Calculated properties

Within PBEsol, Mg replacing Co (Mg_Co) in Co3Si [P63/mmc, no. 194] (1 in 18) is found to have a substitutional energy of 1.1 eV.
Se replacing Ti (Se_Ti) in 1T-TiS2 (1 in 9) was studied in r2SCAN+D3(BJ), where its substitutional energy equals 5.6 eV.
Within HSE06, La replacing Y (La_Y) (next to 2 As and 4 Se) in Y4AsSe3 [Pm-3m, no. 221] (1 in 16) is found to have a substitutional energy of -0.1 eV.
Within PET-OMat-S (machine-learned potential), Ag replacing Co (Ag_Co) (next to 4 Mn and 8 Ni) in Ni4Co2FeMn [P4/mmm, no. 123] (1 in 8) is found to have a substitutional energy of 0.8 eV.
Within r²SCAN, Au replacing Ta (Au_Ta) in TaSi2 [P3112, no. 151] (1 in 9) is found to have a substitutional energy of 4.1 eV.
Sc replacing Zr (Sc_Zr) in 1T-ZrTe2 [P-3m1, no. 164] (1 in 9) was studied in OFR2 (remark: doubtful: it includes the strain energy of another functional's geometry), where its substitutional energy equals -0.3 eV.
Within HSE06, Bi replacing Se (Bi_Se) (3-fold site) in gamma-Sr2GeSe4 (1 in 16) is found to have a substitutional energy of 2.5 eV.
Within PBEsol, Br replacing Cl (Br_Cl) (4-fold site) in BeRbCl3 [C2/m, no. 12] (1 in 18) is found to have a substitutional energy of 0.5 eV.
Sb substituting for Ge (site 3 of 6) in Sn2SiGe3 [P1] (1 in 12) was studied in HSE06 (remark: doubtful), where its substitutional energy equals 0.6 eV.
Within optPBE-vdW, Ge replacing Si (Ge_Si) (site 2 of 2) in BaSi2 [C2/m, no. 12] (1 in 16) (remark: doubtful: it includes the strain energy of another functional's geometry) is found to have a substitutional energy of -0.2 eV.
Within MACE-MPA-0 (machine-learned potential), Rh replacing Fe (Rh_Fe) in L12 FeNi3 (1 in 8) is found to have a substitutional energy of 0.7 eV.
Within r²SCAN, Pt replacing Sb (Pt_Sb) in famatinite-type Cu3SbSe4 (1 in 4) is found to have a substitutional energy of 0.5 eV.
Within r²SCAN, Ge replacing P (Ge_P) in InKP2S7 [C2, no. 5] (1 in 6) is found to have a substitutional energy of 1.1 eV.
Fe replacing Pt (Fe_Pt) in PtRb2Te2 [C2/m, no. 12] (1 in 7) was studied in r2SCAN+rVV10 (remark: doubtful: it includes the strain energy of another functional's geometry), where its substitutional energy equals 1.4 eV.
Cl replacing Te (Cl_Te) (site 1 of 6) in Mo3TiSe2Te6 [P3m1, no. 156] (1 in 18) was studied in PET-OMat-S (machine-learned potential) (remark: doubtful: it includes the strain energy of another functional's geometry), where its substitutional energy equals -0.2 eV.
Sn replacing I (Sn_I) (site 1 of 2) in AuRbI4O12 [C2, no. 5] (1 in 8) was studied in HSE06 (remark: doubtful: it includes the strain energy of another functional's geometry), where its substitutional energy equals -0.9 eV.
Ir replacing Rh (Ir_Rh) in Ga2Rh4FeCr [P4/mmm, no. 123] (1 in 16) was studied in PBEsol, where its substitutional energy equals 0.3 eV.
Within PET-MAD-S 1.6 (machine-learned potential), Al replacing Zn (Al_Zn) (site 4 of 4) in Zn2HgTe3 [Pm, no. 6] (1 in 8) is found to have a substitutional energy of 0.2 eV.
Within HSE06, Nb replacing Ta (Nb_Ta) in MnTa3 [Pm-3n, no. 223] (1 in 24) (remark: doubtful: it includes the strain energy of another functional's geometry) is found to have a substitutional energy of 0.0 eV.
Within r2SCAN+D3(BJ), Si replacing In (Si_In) (site 2 of 2) in Al3GaIn2P6 [Pm, no. 6] (1 in 4) is found to have a substitutional energy of 1.3 eV.
Within HSE06, As substituting for P in Ti4CP2N [P-3m1] (1 in 8) is found to have a substitutional energy of 0.6 eV.
Within r²SCAN, Au replacing Mn (Au_Mn) in AlMn [Pm-3m, no. 221] (1 in 16) is found to have a substitutional energy of 0.0 eV.
Sn replacing Sb (Sn_Sb) (next to 4 Al) in ordered In0.4Al0.6As0.6Sb0.4 [Imm2, no. 44] (1 in 10) was studied in AM05 (remark: doubtful: it includes the strain energy of another functional's geometry), where its substitutional energy equals 1.2 eV.
Cd substituting for Ni in FePt2Ni [P4/mmm] (1 in 8) was studied in HSE06, where its substitutional energy equals 0.6 eV.
In replacing Sn (In_Sn) (site 5 of 5) in ordered Sn0.3125Ge0.6875 [Pm, no. 6] (1 in 10) was studied in r2SCAN+D3(BJ), where its substitutional energy equals 0.1 eV.
Within r2SCAN+SOC, K replacing La (K_La) (next to 12 Ge) in IrLa2Ge3 [P6/mmm, no. 191] (1 in 8) is found to have a substitutional energy of 2.5 eV.
Cu replacing Pd (Cu_Pd) in Pd3Mg4 [R-3, no. 148] (1 in 12) was studied in vdW-DF3-opt1 (remark: doubtful: it includes the strain energy of another functional's geometry), where its substitutional energy equals 1.3 eV.
Within HSE06, Zn replacing Ni (Zn_Ni) in AgNiTi [I4mm, no. 107] (1 in 9) is found to have a substitutional energy of 0.6 eV.
Within PET-OMat-S (machine-learned potential), Te substituting for Se (site 1 of 3) in a sheet of GaSe (1 in 18) is found to have a substitutional energy of 0.5 eV.
Sn replacing In (Sn_In) (site 1 of 4) in Al3In4P6As [R3m, no. 160] (1 in 12) was studied in PBEsol, where its substitutional energy equals 1.1 eV.
Within SevenNet-l3i5 (machine-learned potential), Ge replacing Ga (Ge_Ga) (site 1 of 2) in Ga2ZnIr4Fe [P4/mmm, no. 123] (1 in 8) (remark: doubtful: it relaxed to a cell whose proportions differ from the given one's by over 8%) is found to have a substitutional energy of 0.5 eV.
Within PBEsol, Ce replacing Sr (Ce_Sr) (6-fold site) in V2Sr3O8 [R-3m, no. 166] (1 in 6) is found to have a substitutional energy of 0.7 eV.